DFT results

At the r²SCAN level, trigonal magnesium iron oxide (Mg8Fe2O11) in P-3m1 shows a gain of the lowest order found, collinear or not, over the try's own of 31.1 meV per magnetic atom, a gain of a non-collinear order with the crystal held of 39.3 meV per magnetic atom, an angle between the nearest spins that lie on no one line of 120 °, a gain of a non-collinear order over the lowest collinear one of 31.1 meV per magnetic atom, a gain of a non-coplanar order over the lowest flat or collinear one of 0.0 meV per magnetic atom and a lead of the lowest order, collinear or not, over parallel spins of 387 meV per magnetic atom.